DFT results

## InGaZnO$_4$ in the amorphous phase, Ga atom (bonded to 5 O; to 4 O without the defect; 2.53 Å from the defect) (the higher in coupling of 2 such) at interstitial H (charge -1; as a hydroxyl; nearest metals Ga at 2.5 Å, Ga at 2.5 Å, Ga at 2.8 Å, Ga at 2.9 Å and In at 3.0 Å)
LAK on r2SCAN geometries results
remark: such values missed their lab check; a learned potential made the glass; metals trap two of the electrons, and in HSE06 such forms are almost never as stable as charge +1; includes a lasting rearrangement of the glass
⁷¹Ga quadrupolar coupling constant C_Q: 15.6 MHz